Compound & Space group & System & Method & Result \\
\hline
TiNiSi-type MnCoSi & - & - & PET-OMat-S (machine-learned potential) & enthalpy of formation -0.47 eV/atom \\
InPO$_{4}$ & I4$_{1}$/amd, no. 141 & germanium dopant on an indium site (Ge$_\text{In}$), substituted fraction x = 1/6 & PET-OMat-S+D3(BJ) (machine-learned potential) & substitutional energy 2.42 eV \\